Simulation summary

compound  theory  remark  harmonic heat capacity (500 K) [J/(g K)]  harmonic heat capacity (600 K) [J/(g K)]
amorphous 74.2HfO2–25.8La2O3 (mol%)  r2SCAN+rVV10  a learned potential made the glass  0.333  0.342